Simulation summary

- V_O near the Al2O3/Ge(001) interface, 1.4 Å inside amorphous Al2O3 from interface 1 between Al2O3 and the upper (001) surface of Ge, site with 1 Al + 1 Ge coordination: HSE06 (remark: one site in one model; a metastable level; includes a wider rearrangement of the stack; the carrier is trapped on other atoms nearby; not converged with the cell's size; a lower structure may be missing; this method missed its lab check; includes rebonding) vertical charge transition level above the Ge VBM (charge +1 → +2) -0.01 eV, E_rel (q: +1 → +2, after the vertical transition) 0.37 eV, mass-weighted structural difference between the equilibrium geometries in charge states +2 and +1 6.9 amu^½ Å